Simulation summary

an isolated pair of neutral Ne and Re atoms (lowest electronic state found, the interaction energy over the bare nuclei's repulsion) was studied in scalar-relativistic r2SCAN (remark: not checked against measurements), where its screening function χ at an internuclear separation of 0.6 Å equals 0.0331, its screening function χ at an internuclear separation of 0.7 Å equals 0.0218 and its screening function χ at an internuclear separation of 0.8 Å equals 0.0148.

Within scalar-relativistic r2SCAN, the Ar + Ar system (two neutral atoms in free space) (lowest state found, V(r)/(Z_1Z_2e²/4πε_0r)) (remark: this method missed its lab check on noble gases' repulsion below 80 eV) is found to have a screening function χ at an internuclear separation of 2.8 Å of 0.000144, a screening function χ at an internuclear separation of 3 Å of 6.35e-05 and a screening function χ at an internuclear separation of 3.25 Å of 1.76e-05.

an isolated neutral He–Br atom pair (lowest state found, V(r)/(Z_1Z_2e²/4πε_0r)) was studied in scalar-relativistic r2SCAN (remark: not checked against measurements), where its screening function χ at an internuclear separation of 0.7 Å equals 0.0432, its screening function χ at an internuclear separation of 0.8 Å equals 0.0306, its screening function χ at an internuclear separation of 0.9 Å equals 0.0225, its screening function χ at an internuclear separation of 1 Å equals 0.0171, its screening function χ at an internuclear separation of 1.1 Å equals 0.0130 and its screening function χ at an internuclear separation of 1.2 Å equals 0.00999.

Within scalar-relativistic r2SCAN, an isolated neutral Na–Pt atom pair (lowest state found, V(r)/(Z_1Z_2e²/4πε_0r)) (remark: not checked against measurements) is found to have a screening function χ at an internuclear separation of 0.6 Å of 0.0341, a screening function χ at an internuclear separation of 0.7 Å of 0.0233 and a screening function χ at an internuclear separation of 0.8 Å of 0.0163.

Within scalar-relativistic r2SCAN, an isolated pair of neutral F and Mg atoms (lowest electronic state found, the interaction energy over the bare nuclei's repulsion) (remark: not checked against measurements) is found to have a screening function χ at an internuclear separation of 0.1 Å of 0.528, a screening function χ at an internuclear separation of 0.15 Å of 0.411, a screening function χ at an internuclear separation of 0.2 Å of 0.332, a screening function χ at an internuclear separation of 0.25 Å of 0.269, a screening function χ at an internuclear separation of 0.3 Å of 0.217 and a screening function χ at an internuclear separation of 0.35 Å of 0.173.

an isolated neutral Cl–As atom pair (lowest state found, V(r)/(Z_1Z_2e²/4πε_0r)) was studied in scalar-relativistic r2SCAN (remark: not checked against measurements), where its screening function χ at an internuclear separation of 1.1 Å equals 0.00854, its screening function χ at an internuclear separation of 1.2 Å equals 0.00591, its screening function χ at an internuclear separation of 1.3 Å equals 0.00390, its screening function χ at an internuclear separation of 1.4 Å equals 0.00240, its screening function χ at an internuclear separation of 1.5 Å equals 0.00132 and its screening function χ at an internuclear separation of 1.6 Å equals 0.000549.

an isolated pair of neutral H and Hf atoms (lowest electronic state found, the interaction energy over the bare nuclei's repulsion) was studied in scalar-relativistic r2SCAN (remark: not checked against measurements; lacks spin-orbit coupling, which matters here), where its screening function χ at an internuclear separation of 0.45 Å equals 0.0744, its screening function χ at an internuclear separation of 0.5 Å equals 0.0609, its screening function χ at an internuclear separation of 0.6 Å equals 0.0412, its screening function χ at an internuclear separation of 0.7 Å equals 0.0281, its screening function χ at an internuclear separation of 0.8 Å equals 0.0193 and its screening function χ at an internuclear separation of 0.9 Å equals 0.0130.

Within scalar-relativistic r2SCAN, an isolated pair of neutral Mn and La atoms (lowest electronic state found, the interaction energy over the bare nuclei's repulsion) (remark: not checked against measurements) is found to have a screening function χ at an internuclear separation of 0.3 Å of 0.127, a screening function χ at an internuclear separation of 0.35 Å of 0.0995, a screening function χ at an internuclear separation of 0.4 Å of 0.0797, a screening function χ at an internuclear separation of 0.45 Å of 0.0637, a screening function χ at an internuclear separation of 0.5 Å of 0.0505 and a screening function χ at an internuclear separation of 0.6 Å of 0.0325.

an isolated pair of neutral Ar and Pd atoms (lowest electronic state found, the interaction energy over the bare nuclei's repulsion) was studied in scalar-relativistic r2SCAN (remark: not checked against measurements), where its screening function χ at an internuclear separation of 2 Å equals 0.000108, its screening function χ at an internuclear separation of 2.2 Å equals -2.42e-06 and its screening function χ at an internuclear separation of 2.4 Å equals -3.78e-05.

an isolated pair of neutral Rb and Ag atoms (lowest electronic state found, the interaction energy over the bare nuclei's repulsion) was studied in scalar-relativistic r2SCAN (remark: not checked against measurements), where its screening function χ at an internuclear separation of 0.7 Å equals 0.0242, its screening function χ at an internuclear separation of 0.8 Å equals 0.0169, its screening function χ at an internuclear separation of 0.9 Å equals 0.0116, its screening function χ at an internuclear separation of 1 Å equals 0.00795, its screening function χ at an internuclear separation of 1.1 Å equals 0.00553 and its screening function χ at an internuclear separation of 1.2 Å equals 0.00391.

an isolated neutral Zn–Cd atom pair (lowest state found, V(r)/(Z_1Z_2e²/4πε_0r)) was studied in scalar-relativistic r2SCAN (remark: not checked against measurements), where its screening function χ at an internuclear separation of 2.4 Å equals 4.66e-05, its screening function χ at an internuclear separation of 2.6 Å equals 1.39e-05, its screening function χ at an internuclear separation of 2.8 Å equals -1.88e-06 and its screening function χ at an internuclear separation of 3 Å equals -8.68e-06.

an isolated neutral Te–Os atom pair (lowest state found, V(r)/(Z_1Z_2e²/4πε_0r)) was studied in scalar-relativistic r2SCAN (remark: not checked against measurements; lacks spin-orbit coupling, which matters here), where its screening function χ at an internuclear separation of 2 Å equals -1.66e-05 and its screening function χ at an internuclear separation of 2.2 Å equals -0.000111.

an isolated pair of neutral Cu and Zr atoms (lowest electronic state found, the interaction energy over the bare nuclei's repulsion) was studied in scalar-relativistic r2SCAN (remark: not checked against measurements; r2SCAN's free Zr atom has a configuration that isn't the lowest in CCSD(T)), where its screening function χ at an internuclear separation of 0.9 Å equals 0.0100, its screening function χ at an internuclear separation of 1 Å equals 0.00682, its screening function χ at an internuclear separation of 1.1 Å equals 0.00467, its screening function χ at an internuclear separation of 1.2 Å equals 0.00317, its screening function χ at an internuclear separation of 1.3 Å equals 0.00212 and its screening function χ at an internuclear separation of 1.4 Å equals 0.00139.

an isolated neutral He–Se atom pair (lowest state found, V(r)/(Z_1Z_2e²/4πε_0r)) was studied in scalar-relativistic r2SCAN (remark: not checked against measurements), where its screening function χ at an internuclear separation of 0.7 Å equals 0.0400, its screening function χ at an internuclear separation of 0.8 Å equals 0.0269, its screening function χ at an internuclear separation of 0.9 Å equals 0.0180, its screening function χ at an internuclear separation of 1 Å equals 0.0122, its screening function χ at an internuclear separation of 1.1 Å equals 0.00842 and its screening function χ at an internuclear separation of 1.2 Å equals 0.00605.

Within scalar-relativistic r2SCAN, an isolated neutral Be–I atom pair (lowest state found, V(r)/(Z_1Z_2e²/4πε_0r)) (remark: not checked against measurements) is found to have a screening function χ at an internuclear separation of 0.125 Å of 0.396, a screening function χ at an internuclear separation of 0.15 Å of 0.347, a screening function χ at an internuclear separation of 0.2 Å of 0.273, a screening function χ at an internuclear separation of 0.25 Å of 0.215, a screening function χ at an internuclear separation of 0.35 Å of 0.138 and a screening function χ at an internuclear separation of 0.4 Å of 0.114.

Within scalar-relativistic r2SCAN, an isolated pair of neutral Ge and Xe atoms (lowest electronic state found, the interaction energy over the bare nuclei's repulsion) (remark: not checked against measurements) is found to have a screening function χ at an internuclear separation of 1.3 Å of 0.00327, a screening function χ at an internuclear separation of 1.4 Å of 0.00244, a screening function χ at an internuclear separation of 1.5 Å of 0.00182, a screening function χ at an internuclear separation of 1.6 Å of 0.00135, a screening function χ at an internuclear separation of 1.8 Å of 0.000718 and a screening function χ at an internuclear separation of 2 Å of 0.000365.

Within scalar-relativistic r2SCAN, an isolated neutral Cl–Ge atom pair (lowest state found, V(r)/(Z_1Z_2e²/4πε_0r)) (remark: not checked against measurements) is found to have a screening function χ at an internuclear separation of 1.8 Å of -0.000564 and a screening function χ at an internuclear separation of 2 Å of -0.00100.

Within scalar-relativistic r2SCAN, an isolated neutral Be–Os atom pair (lowest state found, V(r)/(Z_1Z_2e²/4πε_0r)) (remark: not checked against measurements; lacks spin-orbit coupling, which matters here) is found to have a screening function χ at an internuclear separation of 0.7 Å of 0.0253, a screening function χ at an internuclear separation of 0.8 Å of 0.0172, a screening function χ at an internuclear separation of 0.9 Å of 0.0117, a screening function χ at an internuclear separation of 1 Å of 0.00796, a screening function χ at an internuclear separation of 1.1 Å of 0.00532 and a screening function χ at an internuclear separation of 1.2 Å of 0.00352.

an isolated neutral Br–I atom pair (lowest state found, V(r)/(Z_1Z_2e²/4πε_0r)) was studied in scalar-relativistic r2SCAN (remark: not checked against measurements), where its screening function χ at an internuclear separation of 2.2 Å equals -0.000120 and its screening function χ at an internuclear separation of 2.4 Å equals -0.000195.

Within scalar-relativistic r2SCAN, an isolated pair of neutral Rh and Au atoms (lowest electronic state found, the interaction energy over the bare nuclei's repulsion) (remark: not checked against measurements) is found to have a screening function χ at an internuclear separation of 1.5 Å of 0.000800, a screening function χ at an internuclear separation of 1.6 Å of 0.000519, a screening function χ at an internuclear separation of 1.8 Å of 0.000177, a screening function χ at an internuclear separation of 2 Å of 4.59e-06, a screening function χ at an internuclear separation of 2.2 Å of -8.06e-05 and a screening function χ at an internuclear separation of 2.4 Å of -0.000116.

an isolated pair of neutral B and Sr atoms (lowest electronic state found, the interaction energy over the bare nuclei's repulsion) was studied in scalar-relativistic r2SCAN (remark: not checked against measurements), where its screening function χ at an internuclear separation of 0.4 Å equals 0.121, its screening function χ at an internuclear separation of 0.45 Å equals 0.0988, its screening function χ at an internuclear separation of 0.5 Å equals 0.0817, its screening function χ at an internuclear separation of 0.6 Å equals 0.0581, its screening function χ at an internuclear separation of 0.7 Å equals 0.0427 and its screening function χ at an internuclear separation of 0.8 Å equals 0.0312.

an isolated pair of neutral Re and Bi atoms (lowest electronic state found, the interaction energy over the bare nuclei's repulsion) was studied in scalar-relativistic r2SCAN (remark: not checked against measurements), where its screening function χ at an internuclear separation of 1 Å equals 0.00410 and its screening function χ at an internuclear separation of 1.1 Å equals 0.00291.

an isolated neutral He–O atom pair (lowest state found, V(r)/(Z_1Z_2e²/4πε_0r)) was studied in scalar-relativistic r2SCAN (remark: not checked against measurements), where its screening function χ at an internuclear separation of 0.6 Å equals 0.0455, its screening function χ at an internuclear separation of 0.7 Å equals 0.0271, its screening function χ at an internuclear separation of 0.8 Å equals 0.0179, its screening function χ at an internuclear separation of 0.9 Å equals 0.0138, its screening function χ at an internuclear separation of 1 Å equals 0.0124 and its screening function χ at an internuclear separation of 1.1 Å equals 0.0125.

Within scalar-relativistic r2SCAN, an isolated neutral Ne–W atom pair (lowest state found, V(r)/(Z_1Z_2e²/4πε_0r)) (remark: not checked against measurements) is found to have a screening function χ at an internuclear separation of 0.25 Å of 0.166, a screening function χ at an internuclear separation of 0.3 Å of 0.128, a screening function χ at an internuclear separation of 0.35 Å of 0.0990, a screening function χ at an internuclear separation of 0.4 Å of 0.0781, a screening function χ at an internuclear separation of 0.45 Å of 0.0626 and a screening function χ at an internuclear separation of 0.5 Å of 0.0506.

Within scalar-relativistic r2SCAN, an isolated neutral Sr–Hf atom pair (lowest state found, V(r)/(Z_1Z_2e²/4πε_0r)) (remark: not checked against measurements) is found to have a screening function χ at an internuclear separation of 0.35 Å of 0.0824, a screening function χ at an internuclear separation of 0.4 Å of 0.0645, a screening function χ at an internuclear separation of 0.45 Å of 0.0511, a screening function χ at an internuclear separation of 0.5 Å of 0.0406, a screening function χ at an internuclear separation of 0.6 Å of 0.0255 and a screening function χ at an internuclear separation of 0.7 Å of 0.0167.

an isolated neutral F–Os atom pair (lowest state found, V(r)/(Z_1Z_2e²/4πε_0r)) was studied in scalar-relativistic r2SCAN (remark: not checked against measurements), where its screening function χ at an internuclear separation of 0.2 Å equals 0.216, its screening function χ at an internuclear separation of 0.25 Å equals 0.166, its screening function χ at an internuclear separation of 0.3 Å equals 0.128, its screening function χ at an internuclear separation of 0.35 Å equals 0.0996, its screening function χ at an internuclear separation of 0.4 Å equals 0.0786 and its screening function χ at an internuclear separation of 0.45 Å equals 0.0630.

Within scalar-relativistic r2SCAN, an isolated neutral Se–Cd atom pair (lowest state found, V(r)/(Z_1Z_2e²/4πε_0r)) (remark: not checked against measurements) is found to have a screening function χ at an internuclear separation of 0.3 Å of 0.126, a screening function χ at an internuclear separation of 0.35 Å of 0.0993, a screening function χ at an internuclear separation of 0.4 Å of 0.0803, a screening function χ at an internuclear separation of 0.45 Å of 0.0640, a screening function χ at an internuclear separation of 0.5 Å of 0.0508 and a screening function χ at an internuclear separation of 0.6 Å of 0.0337.

an isolated neutral Pd–Xe atom pair (lowest state found, V(r)/(Z_1Z_2e²/4πε_0r)) was studied in scalar-relativistic r2SCAN (remark: not checked against measurements), where its screening function χ at an internuclear separation of 0.8 Å equals 0.0155, its screening function χ at an internuclear separation of 0.9 Å equals 0.0111, its screening function χ at an internuclear separation of 1 Å equals 0.00785, its screening function χ at an internuclear separation of 1.1 Å equals 0.00546, its screening function χ at an internuclear separation of 1.2 Å equals 0.00378 and its screening function χ at an internuclear separation of 1.3 Å equals 0.00262.

an isolated pair of neutral Cu and As atoms (lowest electronic state found, the interaction energy over the bare nuclei's repulsion) was studied in scalar-relativistic r2SCAN (remark: not checked against measurements), where its screening function χ at an internuclear separation of 0.6 Å equals 0.0363, its screening function χ at an internuclear separation of 0.7 Å equals 0.0245, its screening function χ at an internuclear separation of 0.8 Å equals 0.0166, its screening function χ at an internuclear separation of 0.9 Å equals 0.0109, its screening function χ at an internuclear separation of 1 Å equals 0.00710 and its screening function χ at an internuclear separation of 1.1 Å equals 0.00470.

an isolated neutral Si–Au atom pair (lowest state found, V(r)/(Z_1Z_2e²/4πε_0r)) was studied in scalar-relativistic r2SCAN (remark: not checked against measurements), where its screening function χ at an internuclear separation of 0.25 Å equals 0.162, its screening function χ at an internuclear separation of 0.3 Å equals 0.124, its screening function χ at an internuclear separation of 0.35 Å equals 0.0975, its screening function χ at an internuclear separation of 0.4 Å equals 0.0777, its screening function χ at an internuclear separation of 0.45 Å equals 0.0621 and its screening function χ at an internuclear separation of 0.5 Å equals 0.0500.

an isolated neutral Cd–Te atom pair (lowest state found, V(r)/(Z_1Z_2e²/4πε_0r)) was studied in scalar-relativistic r2SCAN (remark: not checked against measurements), where its screening function χ at an internuclear separation of 0.8 Å equals 0.0157, its screening function χ at an internuclear separation of 0.9 Å equals 0.0113, its screening function χ at an internuclear separation of 1 Å equals 0.00798, its screening function χ at an internuclear separation of 1.1 Å equals 0.00556, its screening function χ at an internuclear separation of 1.2 Å equals 0.00387 and its screening function χ at an internuclear separation of 1.3 Å equals 0.00269.

an isolated neutral Tc–W atom pair (lowest state found, V(r)/(Z_1Z_2e²/4πε_0r)) was studied in scalar-relativistic r2SCAN (remark: not checked against measurements; r2SCAN's free Tc atom has a configuration that isn't the lowest in CCSD(T); lacks spin-orbit coupling, which matters here), where its screening function χ at an internuclear separation of 1.8 Å equals -0.000101 and its screening function χ at an internuclear separation of 2 Å equals -0.000160.